Calculated properties

Within DFT-LDA, antipolar orthorhombic Pbca ZrO₂ with a terbium cation fraction of 6.25% and a compensating oxygen-vacancy concentration of 1.56% of O sites (stress-free, one quasi-random Zr30Tb2O63 cell) (remark: not checked against measurements) is found to have a shortest pseudocubic lattice parameter of 5.005 Å, a middle pseudocubic lattice parameter of 5.061 Å and a length of the longest pseudocubic cell edge of 5.223 Å.
monoclinic (P21/c) HfO2 with Ba on 3.12% of the cation sites and Mo on 3.12% of the cation sites (stress-free, one quasi-random Hf30BaMoO64 cell) was studied in r2SCAN+rVV10 (remark: not checked against measurements), where its shortest pseudocubic lattice parameter equals 5.110 Å, its middle pseudocubic lattice parameter equals 5.207 Å and its length of the longest pseudocubic cell edge equals 5.248 Å.
Ge,Ce co-doped antipolar orthorhombic Pbca Hf₀.₅Zr₀.₅O₂ with 6.25% Ge and 6.25% Ce on the cation sites (stress-free, one quasi-random Hf14Zr14Ge2Ce2O64 cell) was studied in r2SCAN+rVV10 (remark: not checked against measurements), where its shortest pseudocubic lattice parameter equals 5.030 Å, its middle pseudocubic lattice parameter equals 5.076 Å and its length of the longest pseudocubic cell edge equals 5.231 Å.
polar orthorhombic (Pca21) ZrO2 with Gd on 12.5% of the cation sites and compensating vacancies on 3.12% of the O sites (clamped to the polar phase's (001) plane at +2% biaxial strain, in its own lowest orientation, one quasi-random Zr28Gd4O62 cell) was studied in DFT-LDA (remark: not checked against measurements), where its shortest pseudocubic lattice parameter equals 5.002 Å, its middle pseudocubic lattice parameter equals 5.166 Å and its length of the longest pseudocubic cell edge equals 5.333 Å.
La,Cl-codoped t-ZrO₂ (P42/nmc) with 6.25% La on the cation sublattice and 3.12% Cl on the anion sublattice (stress-free, one quasi-random Zr30La2O62Cl2 cell) was studied in r2SCAN+rVV10 (remark: not checked against measurements; the tetragonal cell is distorted, and is tetragonal only on average), where its shortest pseudocubic lattice parameter equals 5.158 Å, its middle pseudocubic lattice parameter equals 5.204 Å and its length of the longest pseudocubic cell edge equals 5.267 Å.
Within GGA-PBEsol, Sr,Mo co-doped antipolar orthorhombic Pbca HfO₂ with 3.12% Sr and 3.12% Mo on the cation sites (stress-free, one quasi-random Hf30SrMoO64 cell) (remark: not checked against measurements) is found to have a shortest pseudocubic lattice parameter of 5.004 Å, a middle pseudocubic lattice parameter of 5.061 Å and a length of the longest pseudocubic cell edge of 5.225 Å.
Within DFT-LDA, antipolar orthorhombic (Pbca) HfO2 with Ca on 6.25% of the cation sites and W on 6.25% of the cation sites (stress-free, one quasi-random Hf28Ca2W2O64 cell) (remark: not checked against measurements) is found to have a shortest pseudocubic lattice parameter of 4.957 Å, a middle pseudocubic lattice parameter of 5.012 Å and a length of the longest pseudocubic cell edge of 5.175 Å.
Within GGA-PBEsol, antipolar orthorhombic Pbca Hf₀.₅Zr₀.₅O₂ with a lutetium cation fraction of 6.25% and a compensating oxygen-vacancy concentration of 1.56% of O sites (clamped to the polar phase's (001) plane at +2% biaxial strain, in its own lowest orientation, one quasi-random Hf15Zr15Lu2O63 cell) (remark: not checked against measurements) is found to have a shortest pseudocubic lattice parameter of 4.943 Å, a middle pseudocubic lattice parameter of 5.146 Å and a length of the longest pseudocubic cell edge of 5.353 Å.
lanthanum-doped ZrO₂ in the polar Pca2_1 phase, La on 6.25% of cation sites with compensating V_O on 1.56% of O sites (clamped to the polar phase's (001) plane at -1% biaxial strain, in its own lowest orientation, one quasi-random Zr30La2O63 cell) was studied in r2SCAN+rVV10 (remark: not checked against measurements), where its shortest pseudocubic lattice parameter equals 5.036 Å, its middle pseudocubic lattice parameter equals 5.164 Å and its length of the longest pseudocubic cell edge equals 5.247 Å.
Within r2SCAN meta-GGA, antipolar o-HfO₂ (Pbca) with 3.12% anion-site N doping compensated by V_O on 1.56% of O sites (clamped to the polar phase's (001) plane at 0% biaxial strain, in its own lowest orientation, Hf32O61N2 cell) (remark: not checked against measurements) is found to have a shortest pseudocubic lattice parameter of 5.032 Å, a middle pseudocubic lattice parameter of 5.070 Å and a length of the longest pseudocubic cell edge of 5.242 Å.
Within r2SCAN meta-GGA, antipolar orthorhombic (Pbca) Hf0.5Zr0.5O2 with Se on 6.25% of the anion sites (stress-free, one quasi-random Hf16Zr16O60Se4 cell) (remark: not checked against measurements; the antipolar phase is strongly distorted) is found to have a shortest pseudocubic lattice parameter of 5.134 Å, a middle pseudocubic lattice parameter of 5.142 Å and a length of the longest pseudocubic cell edge of 5.330 Å.
Gd:HfO₂ in the non-polar Pbcn phase, with Gd on 6.25% of cation sites and compensating V_O on 1.56% of O sites (clamped to the polar phase's (111) plane at +3% biaxial strain, in its own lowest orientation, one quasi-random Hf30Gd2O63 cell) was studied in r2SCAN+rVV10 (remark: not checked against measurements), where its shortest pseudocubic lattice parameter equals 5.054 Å, its middle pseudocubic lattice parameter equals 5.214 Å and its length of the longest pseudocubic cell edge equals 5.530 Å.
HfO₂ with the monoclinic P21/c structure and dual cation substitution by Y (6.25%) and P (6.25%) (stress-free, one quasi-random Hf28Y2P2O64 cell) was studied in GGA-PBEsol (remark: not checked against measurements), where its shortest pseudocubic lattice parameter equals 5.147 Å, its middle pseudocubic lattice parameter equals 5.155 Å and its length of the longest pseudocubic cell edge equals 5.346 Å.
HfO₂ with the monoclinic P21/c structure and dual cation substitution by Mg (3.12%) and W (3.12%) (stress-free, one quasi-random Hf30MgWO64 cell) was studied in r2SCAN meta-GGA (remark: not checked against measurements), where its shortest pseudocubic lattice parameter equals 5.106 Å, its middle pseudocubic lattice parameter equals 5.169 Å and its length of the longest pseudocubic cell edge equals 5.290 Å.
antipolar orthorhombic Pbca Hf₀.₅Zr₀.₅O₂ with a praseodymium cation fraction of 6.25% and a compensating oxygen-vacancy concentration of 1.56% of O sites (stress-free, one quasi-random Hf15Zr15Pr2O63 cell) was studied in DFT-LDA (remark: not checked against measurements), where its shortest pseudocubic lattice parameter equals 4.994 Å, its middle pseudocubic lattice parameter equals 5.054 Å and its length of the longest pseudocubic cell edge equals 5.217 Å.
antipolar orthorhombic (Pbca) Hf0.5Zr0.5O2 with Al on 6.25% of the cation sites and compensating vacancies on 1.56% of the O sites (clamped to the polar phase's (001) plane at +1% biaxial strain, in its own lowest orientation, one quasi-random Hf15Zr15Al2O63 cell) was studied in GGA-PBEsol (remark: not checked against measurements), where its shortest pseudocubic lattice parameter equals 4.954 Å, its middle pseudocubic lattice parameter equals 5.065 Å and its length of the longest pseudocubic cell edge equals 5.283 Å.
Within r2SCAN+rVV10, polar orthorhombic HfO₂ (space group 29) with a cation-site Sn fraction of 6.25% (clamped to the polar phase's (111) plane at -2% biaxial strain, in its own lowest orientation, one quasi-random Hf30Sn2O64 cell) (remark: not checked against measurements) is found to have a shortest pseudocubic lattice parameter of 4.986 Å, a middle pseudocubic lattice parameter of 5.003 Å and a length of the longest pseudocubic cell edge of 5.188 Å.
Within r2SCAN meta-GGA, non-polar orthorhombic (Pbcn) HfO2 with N on 1.56% of the anion sites and H on 1.56% of the anion sites (stress-free, Hf32O62NH cell) (remark: not checked against measurements) is found to have a shortest pseudocubic lattice parameter of 4.910 Å, a middle pseudocubic lattice parameter of 5.224 Å and a length of the longest pseudocubic cell edge of 5.737 Å.
antipolar orthorhombic (Pbca) Hf0.5Zr0.5O2 with Ba on 3.12% of the cation sites and compensating vacancies on 1.56% of the O sites (clamped to the polar phase's (001) plane at 0% biaxial strain, in its own lowest orientation, one quasi-random Zr16Hf15BaO63 cell) was studied in GGA-PBEsol (remark: not checked against measurements), where its shortest pseudocubic lattice parameter equals 5.037 Å, its middle pseudocubic lattice parameter equals 5.081 Å and its length of the longest pseudocubic cell edge equals 5.262 Å.
Within GGA-PBEsol, antipolar orthorhombic Pbca HfO₂ with a scandium cation fraction of 6.25% and a compensating oxygen-vacancy concentration of 1.56% of O sites (clamped to the polar phase's (111) plane at -2% biaxial strain, in its own lowest orientation, one quasi-random Hf30Sc2O63 cell) (remark: not checked against measurements) is found to have a shortest pseudocubic lattice parameter of 4.963 Å, a middle pseudocubic lattice parameter of 5.022 Å and a length of the longest pseudocubic cell edge of 5.182 Å.
Within GGA-PBEsol, the P21/c monoclinic phase of ZrO₂ with Pr dopants at 18.8% of cation sites and charge-neutralizing O vacancies at 4.69% of sites (stress-free, one quasi-random Zr26Pr6O61 cell) (remark: not checked against measurements) is found to have a shortest pseudocubic lattice parameter of 5.222 Å, a middle pseudocubic lattice parameter of 5.269 Å and a length of the longest pseudocubic cell edge of 5.346 Å.
antipolar orthorhombic (Pbca) HfO2 with Sr on 3.12% of the cation sites, compensating vacancies on 1.56% of the O sites and uncompensated vacancies on 1.56% of the O sites (stress-free, one quasi-random Hf31SrO62 cell) was studied in r2SCAN+rVV10 (remark: not checked against measurements), where its shortest pseudocubic lattice parameter equals 4.996 Å, its middle pseudocubic lattice parameter equals 5.072 Å and its length of the longest pseudocubic cell edge equals 5.234 Å.
the P21/c monoclinic phase of ZrO₂ with Sc dopants at 12.5% of cation sites and charge-neutralizing O vacancies at 3.12% of sites (clamped to the polar phase's (001) plane at 0% biaxial strain, in its own lowest orientation, one quasi-random Zr28Sc4O62 cell) was studied in GGA-PBEsol (remark: not checked against measurements), where its shortest pseudocubic lattice parameter equals 5.053 Å, its middle pseudocubic lattice parameter equals 5.218 Å and its length of the longest pseudocubic cell edge equals 5.300 Å.
Within DFT-LDA, tetragonal Hf₀.₅Zr₀.₅O₂:Sr,W (P42/nmc, 3.12% Sr and 3.12% W relative to all cations) (stress-free, one quasi-random Hf15Zr15SrWO64 cell) (remark: not checked against measurements) is found to have a shortest pseudocubic lattice parameter of 5.031 Å, a middle pseudocubic lattice parameter of 5.046 Å and a length of the longest pseudocubic cell edge of 5.124 Å.